Simulation summary

the first transition state in the aqueous cleavage of the Si-F bond of Si(OSiH3)3-F (a cluster model of fluorinated SiO2) by water, 3 further explicit waters, in pure water, associative path; at this point: Si-O forms / B3LYP-D4/C-PCM / Si–F(leaving group) distance 1.652 Å / unsigned wavenumber of the imaginary mode 121 cm^-1 / forming Si–O bond distance 2.315 Å / angle between the incoming and leaving groups at the reaction center 179 degrees
FeB-structured TiSi(010) on both sides of 7.7 O atoms per square nanometre, stacking from bottom to top, close-packed rows parallel / PBEsol + Landauer transport (remark: the same calculation in r2SCAN missed its lab check on sharp joins of pure metals; an idealized interface) / resistance-area product 6.21 fΩ m² / mean electron reflection probability 61.6 % / G/A (Landauer) 0.09927 ×10¹⁵ S/m²
the reaction Al(N(CH3)2)2Cl* → Al(N(CH3)2)2* + Cl* on Al-terminated γ-TiAl(110) / r2SCAN+rVV10//rev-vdW-DF2 (remark: the same calculation in rev-vdW-DF2 missed its lab check; the slab's lower magnetic state isn't used) / activation energy from the adsorbed reactant 0.49 eV / Ea,app (from the gas-phase reactant) -2.55 eV
amorphous InGaZnO4 with 6.9 OH per nm², Al atom (bonded to 2 C and Cl, and to O of the surface) of intact adsorbed AlMe2Cl, coverage 0.86 per nm² / r2SCAN ΔSCF on r2SCAN+rVV10 geometries (remark: not checked against measurements; one small patch, and a learned potential made the glass; the surface is metastable, as it has a lower form; a bond of the surface opens) / Al 2p3/2 core-electron binding energy shift (ΔCEBE) relative to Al attached to 2 C and Cl in an isolated (CH3)2AlCl molecule -2.14 eV / initial-state part of the Al 2p3/2 shift (relative to Al bonded to 2 C and Cl in gaseous AlMe2Cl) -0.96 eV / final-state (screening) part of the Al 2p3/2 shift (relative to Al bonded to 2 C and Cl in gaseous AlMe2Cl) -1.18 eV
diffusion of the Sc vacancy along the coincidence interface of Al3Sc(111) with N-terminated WC-type TaN(0001), commensurate 1:4 interface supercell, rotated 0°, TaN strained -1.6%/-1.6% / r²SCAN (remark: this method missed its lab check; an idealized interface) / barrier height for diffusive migration along [10-1] 2.70 eV / barrier height for diffusive migration along [-12-1] 2.70 eV / lowest-direction migration energy relative to bulk -1.18 eV / migration barrier in the easiest direction minus the bulk's, plus the segregation energy -1.85 eV
the gas-phase reaction WF6 + Si(NH2)(OSiH3)3 → W(NHSi(OSiH3)3)F5 + HF, second reactant: a molecular model of an amino group on oxide; surface modeled: silicon oxynitride / transition-state theory with Eckart tunneling on ωB97M-V//ωB97X-D3(BJ) (remark: not checked against measurements) / decadic logarithm of the reaction rate constant in cm³ per molecule per second at 100 °C in the high-pressure limit -29.0 / decadic logarithm of the reaction rate constant in cm³ per molecule per second at 200 °C in the high-pressure limit -26.3 / decadic logarithm of the reaction rate constant in cm³ per molecule per second at 300 °C in the high-pressure limit -24.6 / decadic logarithm of the reaction rate constant in cm³ per molecule per second at 400 °C in the high-pressure limit -23.4
cubic elemental silver (Ag) [Fm-3m, No. 225], Sb solute–vacancy exchange jump into a neighboring Ag site, migration path of 2.9 Å, initial-to-final site vector (0, 0.5, 0.5) in crystal coordinates / LAK + a wind-force scattering model (remark: the same calculation in r2SCAN missed its lab check) / electron-wind coefficient K = Z*_wind ρ for current along the jump (negative for a push along the electron flow) -659 micro-ohm cm
zinc-blende GaP [F-43m], F on P's site / r²SCAN / r_min(F–Ga), charge state q = +2 2.06 Å / magnitude of the F displacement from its lattice site for defect charge +2 0.64 Å / r_min(F–Ga), charge state q = 0 2.03 Å / magnitude of the F displacement from its lattice site for defect charge 0 1.04 Å
V_O with 2 added H near the a-Al2O3/a-InGaZnO4 interface, 5.1 Å deep in a-Al2O3, measured from interface 1 / HISS (remark: one site in one model; a nearby site is lower; a lower state of another sort isn't counted; a lower structure may be missing; not checked against measurements) / Eb relative to 2 free H atoms (positive if bound), at fixed charge q = +2 5.64 eV / passivation energy gain relative to 2 free H atoms (positive = bound), for the Fermi level at EC in a-InGaZnO4 5.64 eV
Ir adatom on freestanding 1T-PtSe2 (monolayer) with an isolated Pt vacancy / HSE06+rVV10 on r2SCAN+rVV10 geometries (remark: the same calculation in r2SCAN+rVV10 missed its lab check; the highest hop lies on one face, not in the crossing) / ETS − E_free atom for penetration through the sheet -5.63 eV / energy at the through-sheet saddle point with respect to an adatom on the defect-free sheet -2.24 eV
Si_2O≡Si dangling bond near the interface in Si(001)/SiO2/HfO2, 0.6 Å into the Si from interface 1, the upper (001) face of Si against SiO2, total charge 0, reaction: Si-H + NH3 → Si-NH2 + H2 / HISS + transition-state theory with a kT/h prefactor (remark: one path at one site in one model; not checked against measurements) / decadic logarithm of the forward rate constant in 1/s, corrected for zero-point energy, at 125 °C -7.8 / decadic logarithm of the forward rate constant in 1/s, corrected for zero-point energy, at 400 °C 0.9 / log10 kr (s⁻¹, ZPE-corrected, T = 125 °C) -9.4 / log10 kr (s⁻¹, ZPE-corrected, T = 400 °C) 0.0
alpha-quartz SiO2 [P3221], Sn on Si's site next to interstitial O, charge +2, spin 1, about C1 symmetry, nucleus: Sn with 5 O at 1.88 to 2.39 Å, part of the defect, 3.42 Å from the atom with the most spin / HSE (remark: the isotropic part lacks core polarization) / ¹¹⁹Sn isotropic hyperfine parameter 6.79 MHz / axial component b of the tin-119 hyperfine tensor (A∥ = A_iso + 2b) -0.72 MHz
splitting of a free ZrBr3 molecule into neutral ZrBr2 and Br fragments / ωB97M-V//ωB97X-D3(BJ) (remark: not checked against measurements) / bond dissociation energy at 0 K 4.48 eV
dissociation of adsorbed CH2CHCH2 into adsorbed CH2CHCH and H on Co/Si-terminated CoSi(100) at a preadsorbed Si coverage of 13.7 nm⁻², periodic surface cell of 1.17 square nanometres / RPBE//rev-vdW-DF2 (remark: the barrier may be far too high, as the path may not begin at the reactant's lowest pose) / coverage-induced shift of the transition-state energy from its clean-surface value, both relative to the gas phase 0.24 eV
gaseous CF3CN, name: trifluoroacetonitrile / ωB97X-D3(BJ) / vibrational zero-point energy 0.627 eV / min. harmonic vib. freq. 198 cm^-1 / maximum harmonic wavenumber ν̃_max 2435 cm^-1
tetragonal (P42/nmc) HfO2 co-doped with 12.5 at.% Al and 12.5 at.% Ta (cation basis), stress-free, Hf24Al4Ta4O64 SQS supercell, one configuration / LDA (remark: the same calculation in r2SCAN+rVV10 missed its lab check; the tetragonal cell is distorted, and is tetragonal only on average) / average clamped static dielectric constant 24.8 / lowest principal clamped static permittivity ε^S 16.9 / intermediate principal value of the clamped static dielectric tensor 25.1 / largest principal static εr at constant strain 32.4
orthorhombic Al4NiLu [Cmcm, No. 63], structure optimized with r2SCAN, axes chosen so that b > c > a / r2SCAN with spin–orbit coupling + Boltzmann transport with a constant relaxation time (remark: the same calculation in r2SCAN missed its lab check on Hall coefficients for a constant mean free path; so anisotropic that a polycrystal's value can lie far from the mean) / ordinary Hall effect (OHE) coefficient in a weak a-axis magnetic field at 295 K (negative for electrons) 2.15 ×10⁻¹⁰ m³/C / ordinary Hall coefficient R0 at 295 K in a weak field parallel to b (negative for electron-like carriers) 1.12 ×10⁻¹⁰ m³/C / 295 K low-field ordinary Hall coefficient (B along c, electrons negative, holes positive) 0.631 ×10⁻¹⁰ m³/C / ordinary RH at 295 K (low-field limit, directional average, negative if electron-like) 1.30 ×10⁻¹⁰ m³/C
beta-Si3N4 [P63/m], interstitial Ti, charge +1, spin 3/2, about S6 symmetry, nucleus: Ti with 6 N at 2.43 Å, part of the defect and with the most spin / DD-PBE0 on HSE06 geometries (remark: transition-metal guests' couplings missed their lab check; much of the isotropic part may be the PAW potential's error; the orbital term is left out, and may be large) / ⁴⁷Ti isotropic hyperfine coupling constant 6.78 MHz
the gas-phase dissociation CuH(acac) → Cu(acac) + H, acac: acetylacetonato / r2SCAN-D4//ωB97X-D3(BJ) (remark: not checked against measurements; the double hybrid and the other functionals disagree) / bond dissociation energy at 0 K 2.25 eV
reaction Mo(N(CH3)2)2* → Mo(CH3NCH2)(N(CH3)2)* + H* on Mo(321) / harmonic transition-state theory on r2SCAN+rVV10//rev-vdW-DF2 (remark: the same calculation in rev-vdW-DF2 missed its lab check on barriers) / log10 of the forward rate coefficient in s⁻¹ at 200 °C 7.4 / log10 of the forward rate coefficient in s⁻¹ at 300 °C 8.3 / log10 of the forward rate coefficient in s⁻¹ at 400 °C 8.9 / log10 kb (s⁻¹ per site, unit coverages) at 300 °C -1.0
orthorhombic PdNiTe [Pnma, No. 62], r²SCAN geometry, b < c < a setting / HSE / G/A (ballistic) across (001) 0.403 ×10¹⁵ S/m² / G/A (ballistic) across (100) 0.388 ×10¹⁵ S/m² / G/A (ballistic) across (010) 0.577 ×10¹⁵ S/m² / G/A (ballistic) across (110) 0.537 ×10¹⁵ S/m² / G/A (ballistic) across (101) 0.397 ×10¹⁵ S/m² / G/A (ballistic) across (011) 0.519 ×10¹⁵ S/m²
*CH2CHCCHCHCHC → *CHCHCCHCHCHC + *H over Rh(111) / harmonic transition-state theory on optB88-vdW//rev-vdW-DF2 (remark: the same calculation in rev-vdW-DF2 missed its lab check on barriers) / log10 of the forward rate coefficient in s⁻¹ at 200 °C 8.5 / log10 of the forward rate coefficient in s⁻¹ at 300 °C 9.3 / log10 of the forward rate coefficient in s⁻¹ at 400 °C 9.8 / log10 kb (s⁻¹ per site, unit coverages) at 300 °C 8.0
amorphous In-Zn-O with In:Zn = 1:3, Zn atom (bonded to 4 O; 3.57 Å from the defect) at an O vacancy holding one H (charge -1; as H on metal; the missing O was bonded to 1 In and 3 Zn; nearest metals Zn at 2.0 Å, Zn at 2.1 Å, Zn at 2.4 Å, In at 2.5 Å and Zn at 3.1 Å) / r²SCAN (remark: such values missed their lab check; a learned potential made the glass; it may ionize in a larger cell; metals trap two of the electrons, and in HSE06 such forms are almost never as stable as charge +1; includes a lasting rearrangement of the glass) / ⁶⁷Zn quadrupole coupling C_Q (eQV_zz/h) 42.0 MHz / EFG asymmetry parameter η 0.28
reaction Ru(PhEt)(chd)* → Ru(chd)* + PhEt* on Ru(0001) precovered with 7.5 NH per nm², 1.59 nm² cell, PhEt: ethylbenzene, chd: 1,3-cyclohexadiene / optB88-vdW//rev-vdW-DF2 (remark: the same calculation in rev-vdW-DF2 missed its lab check on clean surfaces' barriers; the clean surface's value is doubtful; DFT didn't follow the whole path; it binds differently on the clean surface) / coverage-induced shift of the transition-state energy from its clean-surface value, both relative to the gas phase 0.67 eV
the bcc W(110) / CsCl-type RuSi(110) junction, listed from the bottom up, matched at 11:6 surface cells, strained by up to 2.1%, each crystal's close-packed rows turned from the last one's by 9° / RPBE (remark: the same calculation in r2SCAN missed its lab check; an idealized interface) / work of adhesion between bottom W and top RuSi 3.48 J/m²
gas-phase EI fragmentation pathway RuOF3 + e⁻ → RuOF2 + F⁺ + 2e⁻ / B2GP-PLYP-D3(BJ)//ωB97X-D3(BJ) (remark: not checked against measurements) / 0 K thermochemical threshold energy 20.30 eV
wurtzite AlN:O with 6.25% anion-site substitution and 2.08% of cation sites vacant for charge compensation, (0001) film at +3% biaxial strain, Al47N45O3 cell, single domain / LDA (remark: not checked against measurements) / elastic modulus C11 329 GPa / elastic modulus C12 99 GPa / elastic modulus C13 110 GPa / elastic modulus C33 257 GPa / elastic modulus C44 122 GPa
(Zn, Sb) co-doped rutile TiO2 with 1 Zn and 2 Sb on Ti sites in 8 formula units, most stable configuration found, fully relaxed cell, orthorhombic Imm2, parent rutile axes with a ≤ b / r2SCAN+rVV10 (remark: not checked against measurements; the cell is polar, so this may be a frozen ferroelectric's response; undoped rutile TiO2 comes out much too soft; includes local shifts around the defects) / ionic polarisation (point-charge model, formal valences) 4.7 μC/cm2
rutile GeO2, cerium replacing germanium / DD-RSH-CAM / r_min(Ce–O), charge state q = +1 2.07 Å / magnitude of the Ce displacement from its lattice site for defect charge +1 0.28 Å / r_min(Ce–O), charge state q = 0 2.08 Å / magnitude of the Ce displacement from its lattice site for defect charge 0 0.23 Å
SiO2 on Si0.75Ge0.25(001) coherently strained to Si, Si dangling bond (backed by two Si and one Ge, a model of the Pb1 centre) near the interface, 1.0 Å into the Si0.75Ge0.25 from interface 1, total charge 0, reaction: Si• + HCl → Si-Cl + H / r2SCAN+rVV10 (remark: one path at one site in one model; a route with other bond changes is lower; not checked against measurements) / forward reaction barrier 1.59 eV / backward barrier 0.28 eV
formation of AlBr2* and CH3CH(CH2)CH3* from Al(CH3CH(CH2)CH3)Br2* on the Al3Ti(110) surface terminated by aluminum / rev-vdW-DF2 / d(Al–C) at the transition state for the bond being cleaved 2.18 Å / transition-state imaginary-mode wavenumber with immobile slab atoms, sign dropped 25 cm^-1 / q_Bader(ads) at the TS -1.21 e / ZPVE correction to the forward barrier height -0.02 eV
interstitial H in amorphous In-Ga-Zn oxide (In:Ga:Zn = 3:1:1), 168-atom sample no. 4, Fermi level at the conduction band minimum, against ½H2 / HSE06 (relaxed in HSE06) (remark: a learned potential made the glass; not checked against measurements; includes a lasting rearrangement of the glass) / formation energy of a hydroxyl with two nearby trapped electrons at the most stable site in charge state -1 0.63 eV